First-principles data

DFT-r2SCAN run on B2 Fe1 Nb1 in No. 62 finished: Drude plasma frequency = 2.35 eV, r.m.s. Fermi speed = 3.18 ×10⁵ m/s, ρλ = 30.0 ×10⁻¹⁶ Ω m², ħω_p,min = 2.23 eV, ω_p,max = 2.50 eV, ρ_0λ along the best axis = 27.3 ×10⁻¹⁶ Ω m²
DFT-r2SCAN run on RbF·H2O in No. 62 finished: volume = 13.8 A^3/atom
r²SCAN+rVV10 run on Sr5Bi2OS in P4/mmm finished: elastic modulus c11 = 88.9 GPa, elastic modulus c12 = 19.4 GPa, elastic modulus c13 = 22.4 GPa, elastic modulus c33 = 89.0 GPa, elastic modulus c44 = 25.5 GPa, elastic modulus c66 = 31.3 GPa
r²SCAN+rVV10 run on Cs2 Cu4 La4 S9 in No. 12 finished: electron effective mass along the b axis = 0.42 m_0, effective mass of electrons along the crystallographic a axis = 1.1 m_0
DFT-r2SCAN run on Ga4 Hf1 V2 in No. 139 finished: nearest-neighbour Ga–Ga distance = 2.53 Å, nearest-neighbour V–V distance = 2.60 Å, Hf–Ga nearest-neighbor distance = 2.75 Å
r²SCAN+rVV10 run on Al1 Ge1 S1 in No. 166 finished: hole eff. mass (ab plane) = 0.26 m_0
r²SCAN+U shifted to the HSE06 gap run on Ca1 F4 V1 in No. 109 finished: threshold energy for direct absorption of 1 per micrometer = 4.66 eV, computed absorption threshold measured from the band-gap energy = 1.23 eV, threshold energy for direct absorption of 10 per micrometer = 9.46 eV, α at 589 nm (direct transitions only) = 0.00 per μm, ideal solar cell efficiency for a 0.5 μm thick absorber with direct absorption only = 0.0 %
r²SCAN+rVV10 run on NaOH (sodium hydroxide) in No. 11 finished: EFG V_zz (Na) = 0.87 ×10²¹ V/m², electric field gradient asymmetry η at the sodium nucleus = 0.03, Na NQCC (absolute value) = 2.19 MHz, highest NQR transition frequency for Na = 1.09 MHz, EFG V_zz (O) = 13.9 ×10²¹ V/m², electric field gradient asymmetry η at the oxygen nucleus = 0.02
DFT-r2SCAN run on Al3 Ca2 Ga1 Ir2 in No. 8 finished: density of states at the Fermi level with spin-orbit coupling = 0.44 per eV per atom
DFT-r2SCAN run on Ag2 Al1 Au8 in No. 12 finished: enthalpy of formation = -0.11 eV atom⁻¹
r²SCAN+rVV10 run on ordered Hg0.5Zn0.5I in No. 67 finished: m_e* (DOS) = 0.40 m_0, conduction band effective density of states N_c at 300 K = 6.3e+18 cm^-3, CB1–CB2 separation = 0.93 eV, m_h = 0.86 m_0, valence band DOS mass = 1.7 m_0, effective density of states for holes at T = 300 K = 5.6e+19 cm^-3
DFT-r2SCAN run on Cs1 F6 Ir1 Rb1 in No. 149 finished: volume = 23.1 A^3/atom
DFT-r2SCAN run on As2 La1 Ni2 Sr1 in No. 164 finished: ε_2^inter(3 eV) = 7.6, ε_2^inter(5 eV) = 6.2
r²SCAN+rVV10 run on Cl8 H2 Na1 Re1 in No. 2 finished: elastic modulus c11 = 23.7 GPa, elastic modulus c12 = 4.4 GPa, elastic modulus c13 = 7.6 GPa, elastic modulus c22 = 22.3 GPa, elastic modulus c23 = 6.6 GPa, elastic modulus c33 = 32.4 GPa
DFT-r2SCAN run on Mg1 Pd7 Si2 in No. 139 finished: modulus of elasticity in shear = 56.6 GPa, elastic modulus (E) = 152 GPa, transverse contraction ratio = 0.34, density ρ = 8.99 g/cc, bulk modulus (K) = 160 GPa, Ranganathan–Ostoja-Starzewski anisotropy index = 0.49
r²SCAN+rVV10 run on RbBaCl3 in R3c finished: Ba NQCC (absolute value) = 18.6 MHz, highest NQR transition frequency for Ba = 9.32 MHz, EFG V_zz (Cl) = 1.40 ×10²¹ V/m², electric field gradient asymmetry η at the chlorine nucleus = 0.04, Cl NQCC (absolute value) = 2.76 MHz, highest NQR transition frequency for Cl = 1.38 MHz